We ran r²SCAN on Cu4Mg4AsP3 [I4mm, tetragonal] and found that its directional harmonic mean hole mass ⟨1/mh*⟩⁻¹ is 0.163 m₀, its highest phonon frequency at q = 0 for the cell used in the calculation is 325.8 cm^-1 and its ΔE_mix vs. P4/nmm MgCuAs and P4/nmm MgCuP is 3.546 meV atom⁻¹. We ran r2SCAN+D3(BJ) on VCdMgO4 [Cm, monoclinic] (remark: doubtful) and found that its directional harmonic mean hole mass ⟨1/mh*⟩⁻¹ is 4.016 m₀. When ZnMgSe2 [Pna2_1, orthorhombic] is calculated with r2SCAN+D3(BJ), the directional harmonic mean hole mass ⟨1/mh*⟩⁻¹ is 0.463 m₀. We ran GGA-PBEsol on cubic perovskite HgCsF3 [Pm-3m, cubic] (-3.6% biaxial strain in the (111) plane, other dimensions held) (remark: doubtful) and found that its directional harmonic mean hole mass ⟨1/mh*⟩⁻¹ is 0.798 m₀. When SnGaAlI6 [R3, rhombohedral] is calculated with rVV10, the directional harmonic mean hole mass ⟨1/mh*⟩⁻¹ is 1.452 m₀, the arithmetic mean of the Voigt and Reuss shear moduli is 6.49 GPa, the Young's modulus (Voigt–Reuss–Hill average) is 16.74 GPa, the stiffness matrix element C11 is 26.06 GPa, the stiffness matrix element C12 is 8.86 GPa and the stiffness matrix element C13 is 7.38 GPa. We ran MS0 on Zn3MgSe2Te2 [Cm, monoclinic] and found that its directional harmonic mean hole mass ⟨1/mh*⟩⁻¹ is 0.281 m₀. We ran WC on KTl2AlF6 [Fm-3m] and found that its directional harmonic mean hole mass ⟨1/mh*⟩⁻¹ is 1.119 m₀. We ran r²SCAN on TiCdN2 [R-3m, rhombohedral] and found that its directional harmonic mean hole mass ⟨1/mh*⟩⁻¹ is 0.341 m₀. When Al2Ga3P4As [R3m, rhombohedral] is calculated with r2SCAN+D4, the directional harmonic mean hole mass ⟨1/mh*⟩⁻¹ is 0.296 m₀. We ran HLE17 on ZrSe2Cl2 [P-1, triclinic] (remark: doubtful) and found that its directional harmonic mean hole mass ⟨1/mh*⟩⁻¹ is 3.174 m₀. We ran TM on SnBiO2Br [I4mm] and found that its directional harmonic mean hole mass ⟨1/mh*⟩⁻¹ is 1.173 m₀. When Cd2BeSTe2 [P6_3mc, hexagonal] is calculated with r²SCAN, the directional harmonic mean hole mass ⟨1/mh*⟩⁻¹ is 0.370 m₀. We ran optPBE-vdW on Al2GaBN4 [Pm, monoclinic] (remark: doubtful) and found that its directional harmonic mean hole mass ⟨1/mh*⟩⁻¹ is 0.801 m₀. When ZnCdMg2Te4 [I-42m, tetragonal] is calculated with PBEsol+D3(BJ)+U, the directional harmonic mean hole mass ⟨1/mh*⟩⁻¹ is 0.288 m₀. When Ta2MgS6 [C2/m, monoclinic] is calculated with r²SCAN (remark: doubtful), the directional harmonic mean hole mass ⟨1/mh*⟩⁻¹ is 1.353 m₀. We ran GGA-PBEsol on Ga3Sr3Ge2SbO14 [P321, trigonal] (remark: doubtful) and found that its directional harmonic mean hole mass ⟨1/mh*⟩⁻¹ is 4.778 m₀. We ran GGA-PBEsol on SnRbAs [P3m1, trigonal] and found that its directional harmonic mean hole mass ⟨1/mh*⟩⁻¹ is 0.282 m₀, its arithmetic mean of the Voigt and Reuss shear moduli is 15.01 GPa, its Young's modulus (Voigt–Reuss–Hill average) is 37.99 GPa, its stiffness matrix element C11 is 56.38 GPa and its stiffness matrix element C12 is 15.92 GPa. When GaBNP [P3m1, trigonal] is calculated with BLYP, the directional harmonic mean hole mass ⟨1/mh*⟩⁻¹ is 0.381 m₀. We ran r²SCAN on Sn3SiO8 [Immm, orthorhombic] and found that its directional harmonic mean hole mass ⟨1/mh*⟩⁻¹ is 1.414 m₀. We ran GGA-PBEsol on Al7P5As2 [R3m, rhombohedral] and found that its directional harmonic mean hole mass ⟨1/mh*⟩⁻¹ is 0.394 m₀, its arithmetic mean of the Voigt and Reuss shear moduli is 43.86 GPa, its Young's modulus (Voigt–Reuss–Hill average) is 111.8 GPa, its stiffness matrix element C11 is 149.6 GPa and its stiffness matrix element C12 is 53.54 GPa. When In2TeS4 [C2/m, monoclinic] is calculated with vdW-DF2 (remark: doubtful), the directional harmonic mean hole mass ⟨1/mh*⟩⁻¹ is 0.854 m₀. When YGeTe3 [P-31m, trigonal] is calculated with r2SCAN+D3(BJ), the directional harmonic mean hole mass ⟨1/mh*⟩⁻¹ is 0.367 m₀. When B5N2P2As [R3m, rhombohedral] is calculated with TM (remark: doubtful: the gap is so narrow that the bands may be inverted), the directional harmonic mean hole mass ⟨1/mh*⟩⁻¹ is 0.326 m₀. When In4AlSb4As [Imm2] is calculated with r²SCAN (remark: doubtful: the gap is so narrow that the bands may be inverted), the directional harmonic mean hole mass ⟨1/mh*⟩⁻¹ is 0.050 m₀.